First-principles data

r²SCAN predicts that ZnNpF₆·3H₂O (C2/c, monoclinic) has a hull distance of 0.0 meV per atom, an E_coh of 4.18 eV per atom, a crystal density of 4.72 g cm⁻³ and a formation enthalpy with spin-orbit coupling of -2.201 eV per atom.